- Mn2Fe4GeGa (Amm2): MS-PBEl (remark: doubtful: it includes the strain energy of another functional's geometry) energy of mixing from Mn6GeGa and Fe6GeGa in the Amm2 structure 2.146 meV/atom
- ordered Rb1.5Na0.5WO4 (P-3m1, #164), phosphorus-on-oxygen substitution (2-fold site), 1 in 16: HSE06 hybrid DFT (remark: doubtful: it includes the strain energy of another functional's geometry) substitution energy 5.15 eV
- SrPd2Al (Pmmn): GGA-PBEsol density of states within about 0.2 eV of the Fermi level 0.338 states/eV per atom
- barium platinum silicide Ba2PtSi (Amm2, #38), rubidium-on-barium substitution (next to 6 Ba, 3 Pt and 4 Si), 1 in 16: r²SCAN+SOC (remark: doubtful: it includes the strain energy of another functional's geometry) substitution energy 0.97 eV
- titanium molybdenum antimonide Ti2MoSb (P4/mmm, #123), zirconium-on-titanium substitution, 1 in 16: GGA-PBEsol density of states within about 0.4 eV of the Fermi level 0.714 states/eV per atom
- LaScTiIr2 (I-4m2), (100) surface, 6.4 Å film: r²SCAN+D3(BJ)-ATM work function 3.51 eV
- calcium cobalt fluoride CaCoF5 (C2/c, #15), neutral missing fluorine atom (site 3 of 3), 28-atom cell: HSE06 hybrid DFT (remark: not the ground state) net spin moment of the cell 15 μB, largest spin moment on one atom 3.319 μB
- intermetallic Ni2In2Bi (P3m1, #156): HSE06 hybrid DFT (remark: doubtful: it includes the strain energy of another functional's geometry) formation energy -0.08 eV per atom